{"compound": "a free-standing (110) film of 12 cation layers cut from anatase (I41/amd) TiO2", "system": "with 1 H2O taken up on each face per 25 Å² cell", "method": "r2SCAN+rVV10", "remark": "not checked against measurements; these methods wrongly put other TiO2 phases below rutile", "relative energy (bulk P42/mnm rutile plus free H₂O at 0 K taken as zero) [meV per cation]": 124.2, "ΔE_bulk of the parent crystal vs. rutile (P42/mnm) [meV per cation]": -4.3}